Calculated properties

derived from G0W0@r²SCAN (with r²SCAN's spin-orbit coupling added) predicts that AuSiSb (#160) has a calculated absolute difference between the G0W0+SOC band gap and 0.95 eV of 0.06 eV.